We ran SevenNet-0 (machine-learned potential) on Si3C (P3m1) (+2.4% biaxial strain in the (0001) plane, other dimensions held) (remark: doubtful: it relaxed to a cell whose proportions differ from the given one's by over 8%) and found that its E$_{strained}$ − E$_{unstrained}$ is 8.453 meV/atom and its average of the two in-plane principal stresses (tension taken as positive) is 3.712 GPa.